First-principles data

When the surface reaction NH2NH_ads → NHNH_ads + H_ads on single-crystal Ru(0001) is calculated with harmonic transition-state theory on RPBE//rev-vdW-DF2, the 200 °C forward rate constant, log10(k/s⁻¹) is 2.4, the 300 °C forward rate constant, log10(k/s⁻¹) is 4.4, the 400 °C forward rate constant, log10(k/s⁻¹) is 5.8 and the log10 of the reverse rate coefficient in s⁻¹ per surface site at 300 °C, for unit coverages of the reacting species is 3.2.
We ran harmonic transition-state theory on r2SCAN+rVV10//rev-vdW-DF2 on CHNH2* dissociation into NH2* and CH* on Mo(321) (remark: the same calculation in rev-vdW-DF2 missed its lab check on barriers) and found that its 200 °C forward rate constant, log10(k/s⁻¹) is 8.2, its 300 °C forward rate constant, log10(k/s⁻¹) is 9.1, its 400 °C forward rate constant, log10(k/s⁻¹) is 9.7 and its log10 of the reverse rate coefficient in s⁻¹ per surface site at 300 °C, for unit coverages of the reacting species is -8.1.